4-layer stack of BN in Ab Ba Ac Ca stacking, anion positions in capital letters, lowest atomic plane first by r2SCAN+rVV10 (remark: not checked against measurements) -> energy of the top of the valence band measured from the vacuum level on the upper side, at 0.95 of the distance from Γ to K -5.970 eV, layer-projected weight of the valence band maximum (VBM) on layer 1 from the bottom 61 %, layer-projected weight of the valence band maximum (VBM) on layer 2 from the bottom 38 %, layer-projected weight of the valence band maximum (VBM) on layer 3 from the bottom 1 %, layer-projected weight of the valence band maximum (VBM) on layer 4 from the bottom 0.00 %, energy of the conduction band bottom at M with the top-side vacuum level set to zero -1.163 eV